Simulation summary

At the hybrid DFT (HSE06) level, a neutral Al vacancy (site 2 of 2) in InAl2N3 (space group R3) (24-atom cell) shows a theoretical widest gap near the Fermi level of 0.625 eV, a theoretical gap between filled and empty levels of 0.576 eV, a net spin moment of the cell of 3 μB and a largest spin moment on one atom of 0.549 μB.